Simulation summary

a-(HfO2)0.83(SiO2)0.17 / r²SCAN+rVV10 (remark: a learned potential made the glass) / phonon heat capacity Cv(100 K) in the harmonic approximation: 0.122 kJ/(kg K) / phonon heat capacity Cv(150 K) in the harmonic approximation: 0.182 kJ/(kg K) / phonon heat capacity Cv(200 K) in the harmonic approximation: 0.230 kJ/(kg K) / phonon heat capacity Cv(250 K) in the harmonic approximation: 0.267 kJ/(kg K) / phonon heat capacity Cv(300 K) in the harmonic approximation: 0.294 kJ/(kg K) / phonon heat capacity Cv(400 K) in the harmonic approximation: 0.331 kJ/(kg K)
Ni63Si20B17 amorphous alloy / r²SCAN (remark: a learned potential made the glass) / phonon heat capacity Cv(100 K) in the harmonic approximation: 0.236 kJ/(kg K) / phonon heat capacity Cv(150 K) in the harmonic approximation: 0.340 kJ/(kg K) / phonon heat capacity Cv(200 K) in the harmonic approximation: 0.406 kJ/(kg K) / phonon heat capacity Cv(250 K) in the harmonic approximation: 0.449 kJ/(kg K) / phonon heat capacity Cv(300 K) in the harmonic approximation: 0.477 kJ/(kg K) / phonon heat capacity Cv(400 K) in the harmonic approximation: 0.509 kJ/(kg K)